Calculations on O incorporated on the F sublattice in ordered Sr$_{0.5}$Ca$_{0.5}$F (R-3m) (6.25% O) with DFT (PBEsol) (remark: doubtful: the average over energy may be far from the value at the Fermi level itself, and can even change the other way) yield a density of states within about 0.4 eV of the Fermi energy of 0.298 states/eV per atom.

With DFT (PBEsol), we obtain for a neutral Ga-on-As antisite (next to 4 Ga) in Ga$_{3}$BNAs$_{3}$ (P1) (32-atom cell) a density of states within about 0.4 eV of the Fermi energy of 0.147 states/eV per atom.

With HISS, we obtain for Re substituting for Cu in PtCu3 (Pm-3m) (1 in 24) a density of states within about 0.4 eV of the Fermi energy of 0.210 states/eV per atom.

With DFT (PBEsol), we obtain for Pb incorporated on the Zr sublattice in Sc$_{2}$ZrN$_{3}$ (P-3m1) (1 in 4) a density of states within about 0.4 eV of the Fermi energy of 0.211 states/eV per atom.

With DFT (r2SCAN), we obtain for neutral B at an interstitial site in BaZnIn$_{3}$ (I4mm) (25-atom cell) a density of states within about 0.4 eV of the Fermi energy of 0.312 states/eV per atom.

Calculations on Si incorporated on the Al sublattice (next to 6 Al, 3 Hf and 3 Ti) in HfTi$_{4}$Al$_{2}$C$_{3}$ (R3m) (1 in 8) with r²SCAN+SOC yield a density of states within about 0.4 eV of the Fermi energy of 0.308 states/eV per atom.

With hybrid DFT (HSE06), we obtain for Nb$_{2}$Mo$_{6}$C$_{3}$N$_{5}$ (P3m1) a density of states within about 0.4 eV of the Fermi energy of 0.240 states/eV per atom.

Calculations on a neutral Sc vacancy in Sc$_{2}$ZrAlC (P4/mmm) (30-atom cell) with hybrid DFT (HSE06) yield a density of states within about 0.4 eV of the Fermi energy of 0.290 states/eV per atom.

Calculations on Sc6SnSe5 (C2/m) with optPBE-vdW yield a density of states within about 0.4 eV of the Fermi energy of 0.584 states/eV per atom.

Calculations on Ta$_{3}$NbNi$_{4}$Pt$_{4}$ (Pmm2) with optB88-vdW yield a density of states within about 0.4 eV of the Fermi energy of 0.649 states/eV per atom.

Calculations on HfTe (P4/nmm) with rVV10 yield a density of states within about 0.4 eV of the Fermi energy of 0.709 states/eV per atom, a G$_{H}$ of 31.03 GPa, an E$_{Hill}$ of 77.43 GPa, an elastic stiffness coefficient c$_{11}$ of 135.8 GPa, an elastic stiffness coefficient c$_{12}$ of 81.66 GPa and an elastic stiffness coefficient c$_{13}$ of 23.22 GPa.

Calculations on Hg incorporated on the Zn sublattice in Sr$_{2}$RuZnO$_{6}$ (C2/m) (1 in 4) with DFT (LDA) yield a density of states within about 0.4 eV of the Fermi energy of 0.456 states/eV per atom, a spin polarization around the Fermi energy of 42.11 %, a M$_{tot}$ per cell of 7.616 μ_B and a largest single-site spin moment (m$_{max}$) of 1.116 μ_B.

With r²SCAN+SOC, we obtain for a neutral Al vacancy in Pd$_{3}$Al (P4/mbm) (32-atom cell) a density of states within about 0.4 eV of the Fermi energy of 0.655 states/eV per atom.

Calculations on WPt9Cu2 (P4/mmm) with mBEEF yield a density of states within about 0.4 eV of the Fermi energy of 0.862 states/eV per atom.

With DFT (PBEsol), we obtain for a neutral Al vacancy (3-fold site) in NiAg$_{2}$Al$_{3}$ (P-6m2) (24-atom cell) a density of states within about 0.4 eV of the Fermi energy of 0.358 states/eV per atom.

With DFT (LDA), we obtain for Cd incorporated on the Al sublattice in CaMgAl$_{4}$ (F-43m) (25% Cd) a density of states within about 0.4 eV of the Fermi energy of 0.515 states/eV per atom.

Calculations on HfFe$_{4}$Al (F-43m) with hybrid DFT (HSE06) yield a density of states within about 0.4 eV of the Fermi energy of 0.592 states/eV per atom, a spin polarization around the Fermi energy of -47.42 % and a largest single-site spin moment (m$_{max}$) of 2.673 μ_B.

With r²SCAN-L, we obtain for ordered Sr$_{2}$Sb$_{0.5}$As$_{0.5}$ (P4/mmm) a density of states within about 0.4 eV of the Fermi energy of 0.500 states/eV per atom.

With DFT (r2SCAN), we obtain for Ca$_{4}$Ir$_{2}$PdPtN$_{4}$ (Fmmm) a density of states within about 0.4 eV of the Fermi energy of 0.332 states/eV per atom and an alloy formation enthalpy from the Pmmm parent compounds Ca$_{2}$IrPtN$_{2}$ and Ca$_{2}$IrPdN$_{2}$ of -1.605 meV/atom.

Calculations on Zr2V3W (R-3m) with BEEF-vdW yield a density of states within about 0.4 eV of the Fermi energy of 1.418 states/eV per atom.

Calculations on Ag substituting for V (6-fold site) in V3B2 (P4/mbm) (1 in 18) with hybrid DFT (HSE06) yield a density of states within about 0.4 eV of the Fermi energy of 0.285 states/eV per atom.

Calculations on Y$_{2}$MnFe$_{3}$Ge$_{4}$ (C222) with DFT (r2SCAN) yield a density of states within about 0.4 eV of the Fermi energy of 0.557 states/eV per atom, a spin polarization around the Fermi energy of -5.24 % and a largest single-site spin moment (m$_{max}$) of 3.144 μ_B.

Calculations on a neutral Rh-on-Ge antisite in Mn$_{2}$Rh$_{3}$Ge (P-3m1) (36-atom cell) with mBEEF yield a density of states within about 0.4 eV of the Fermi energy of 0.505 states/eV per atom, a spin polarization around the Fermi energy of 46.79 %, a M$_{tot}$ per cell of 55.14 μ_B and a largest single-site spin moment (m$_{max}$) of 3.915 μ_B.

With hybrid DFT (HSE06), we obtain for ordered Sr$_{0.25}$Ca$_{0.75}$Mg (P4/mmm) a density of states within about 0.4 eV of the Fermi energy of 0.720 states/eV per atom.